Simulation summary

With r²SCAN, we obtain for Mg3TaRh4 (space group Pmmm) a bulk modulus of 147 GPa.
Calculations on UMgNa2S4 (space group P2/m) with r²SCAN yield a ΔEf of -1.68 eV atom⁻¹.
Calculations on the Mössbauer signal from 119Sn nuclei in SnZnPr (space group P63/mmc) with r²SCAN yield a Sn isomer shift relative to CaSnO3 or SnO2 of 1.73 mm/s, a quadrupolar splitting for Sn of 0.44 mm/s, a Sn-site Vzz of -5.29 ×10²¹ V/m² and an EFG asymmetry parameter η at the Sn site of 0.00.
Calculations on Al2Au3Cu4 (space group P-1) with r²SCAN yield a C11 of 223 GPa, a C12 of 140 GPa, a C13 of 90.0 GPa, a C22 of 194 GPa, a C23 of 133 GPa and a C33 of 222 GPa.